## Sc2InAlN4 (P2/m)
SG4 results
lowest optical phonon at the zone centre (negative if imaginary): 149.9 cm⁻¹